First-principles data

We ran PBEsol on the band of the O-H stretch of weakly hydrogen-bonded OH bonded to Hf and Si (one mode per cell) at the reacting site after the step Hf-O-H* + AlMe3 → Hf-O-AlMe2* + CH4 (earlier: HfCl4 binds at O-H and loses Cl as HCl, then H2O replaces the grafted group's Cl with OH, releasing HCl (three times)) on α-cristobalite SiO2(101) with 4.9 single silanols per nm² (1.6 nm² cell) (remark: not checked against measurements; the product may have lower forms; rough, from few k-points) and found that its in-plane infrared intensity I_x + I_y per cell is 1800 km/mol.
When the band of the C-N stretch of N bonded to C and Mo (mixed with the symmetric Mo-N stretch of N bonded to C and Mo; the highest in wavenumber of 3 such; one mode per cell) at the reacting site after the step Si-H* + Mo(NtBu)2(NMe2)2 → Si-Mo(NtBu)2(NMe2)* + HNMe2 on H-terminated Si(100)-(2×1) (one H per dimer atom) (supercell cross-section 1.2 nm²) is calculated with PBEsol (remark: not checked against measurements; the product may have lower forms), the IR intensity per cell with the field normal to the surface is 23 km/mol.